Simulation summary

Crystal	Symmetry	System	Method	Remark	Result	experimental value
NaAs3O4I2	Amm2	-	TASK	-	hole effective mass (harmonic mean over directions) 0.568 m_e	-
Ga2SeS	P2/m	-	PBEsol	-	hole effective mass (harmonic mean over directions) 0.564 m_e; Voigt–Reuss–Hill shear modulus 25.10 GPa; Young's modulus E in the Hill approximation 59.78 GPa; Hill-averaged Poisson ratio 0.191; longitudinal wave velocity of the polycrystalline aggregate 3.660 km/s	-
MgTiCl6	P-3	-	mBEEF	doubtful	hole effective mass (harmonic mean over directions) 3.733 m_e	-
Ga₂In₄Se₅S	P3m1, #156	-	r2SCAN+D3(BJ)	-	hole effective mass (harmonic mean over directions) 0.262 m_e	-
C₃H₉In	P4₂/n, #86	at a pressure of 3 GPa	rVV10	doubtful	hole effective mass (harmonic mean over directions) 1.345 m_e	-
hexagonal strontium nickelate	P6₃/mmc, #194	-	r2SCAN+rVV10	-	hole effective mass (harmonic mean over directions) 3.578 m_e	-
Al₂In₄P₃As₃	P3m1, #156	-	r²SCAN	-	hole effective mass (harmonic mean over directions) 0.216 m_e; optical transition energy (median) 4.432 eV	-
CaSrNI	P-3m1, #164	-	r²SCAN	doubtful	hole effective mass (harmonic mean over directions) 4.481 m_e	-
MgCdZn2S4	R3m	-	r²SCAN	-	hole effective mass (harmonic mean over directions) 0.585 m_e	-
C₂H₄N₂S₂	P2₁/c, #14	at a pressure of 1 GPa	vdW-DF2	doubtful	hole effective mass (harmonic mean over directions) 2.558 m_e	-
cubic perovskite sodium tantalate	-	-	HSE06	doubtful	hole effective mass (harmonic mean over directions) 1.516 m_e	-
magnesium pyrophosphate (Mg₂P₂O₇)	P2₁/c, #14	-	SCAN	-	hole effective mass (harmonic mean over directions) 3.056 m_e	-
LiCsTeBr₄Cl₂	C2, #5	-	HSE06	doubtful	hole effective mass (harmonic mean over directions) 4.519 m_e	-
CCl₃F₃Pb	C2/m, #12	-	r2SCAN+rVV10+SOC	-	hole effective mass (harmonic mean over directions) 3.071 m_e	-
ordered In₀.₆₂₅Ga₀.₂₅Sc₀.₁₂₅N	P3m1, #156	-	PBEsol	-	hole effective mass (harmonic mean over directions) 0.275 m_e	-
Zn₃Mg₃S₂Se₄	P3m1, #156	at a pressure of 1 GPa	r²SCAN	-	hole effective mass (harmonic mean over directions) 0.467 m_e	-
C₇H₅AtO₂	P2₁, #4	-	r2SCAN+rVV10	doubtful	hole effective mass (harmonic mean over directions) 1.577 m_e	-
chalcopyrite zinc silicon phosphide	-	+1.6% biaxial strain parallel to (001), zero out-of-plane strain	LDA	-	hole effective mass (harmonic mean over directions) 0.257 m_e	unstrained ZnSiP2 (I-42d): hole mass 0.4 m_e (300 K, Hall effect)
ordered CsHgBrI₁.₅Cl₀.₅	Pm, #6	-1.6% [001] uniaxial strain	r²SCAN	doubtful	hole effective mass (harmonic mean over directions) 1.972 m_e	-
C₉H₇P₃	P-1, #2	under biaxial strain of +1% in the (001) plane	r2SCAN+D3(BJ)	-	hole effective mass (harmonic mean over directions) 2.035 m_e; energy difference ΔE with respect to the unstrained lattice 0.107 meV per atom; avg. in-plane stress (+ = tension) 0.150 GPa	-
Mg₄Ge₃Se₅Te₂	R3m, #160	-	r²SCAN	-	hole effective mass (harmonic mean over directions) 0.636 m_e	-
AgCaTeF	P4/nmm, #129	+0.5% [001] uniaxial strain	HSE06	doubtful	hole effective mass (harmonic mean over directions) 0.616 m_e	-
Ba3HfTiMnO9	P3m1	-	PBEsol	-	hole effective mass (harmonic mean over directions) 2.409 m_e; largest on-site spin moment 2.633 μB	-
CIN	R3m, #160	at a pressure of 1 GPa	r2SCAN+D3(BJ)	-	hole effective mass (harmonic mean over directions) 2.451 m_e	-
Cs3KAg2As2	Pm	on the lattice of Cs3KAg2P2	PBEsol	-	hole effective mass (harmonic mean over directions) 1.542 m_e; Voigt–Reuss–Hill shear modulus 9.32 GPa; Young's modulus E in the Hill approximation 24.83 GPa; Hill-averaged Poisson ratio 0.333; longitudinal wave velocity of the polycrystalline aggregate 2.668 km/s	-
C₈H₄P₂	P2₁/c, #14	-	LDA	-	hole effective mass (harmonic mean over directions) 1.614 m_e	-
Y₂Si₂S₇	C2/m, #12	-	LDA	-	hole effective mass (harmonic mean over directions) 0.661 m_e	-
C₇H₃AtN₄	P2₁, #4	at a pressure of 1.5 GPa	LDA	-	hole effective mass (harmonic mean over directions) 1.006 m_e	-
Nb2Co2SiGe	P-4m2	-	WC	doubtful	hole effective mass (harmonic mean over directions) 0.560 m_e	-
CuKRb₂Cs₂Sb₂	R-3m, #166	-	OFR2	doubtful	hole effective mass (harmonic mean over directions) 1.839 m_e	-
TiSi₃O₈	P2/m, #10	-	optB86b-vdW	-	hole effective mass (harmonic mean over directions) 1.595 m_e	-
Y4C3	I-43d	at 1.5 GPa	PBEsol	doubtful: the gap is so narrow that the bands may be inverted	hole effective mass (harmonic mean over directions) 0.110 m_e	-